Calculated properties

Compound  Symmetry  System  Functional  N(E) within ~0.2 eV of E_F [states/eV per atom]
Cd₃B₂Pb₃C₂  P6̄m2  under 8 GPa pressure  PBE  0.354